At the r2SCAN+D4 level, HgXe3 [P6_3/mmc] shows a calculated band-gap energy of 4.80 eV.
At the r2SCAN, from the optical spectrum level, Li4Pt3Bi3 [Imm2] (wavelength: 633, thickness: 10) shows a plasma frequency of the conduction electrons of 5.05 eV.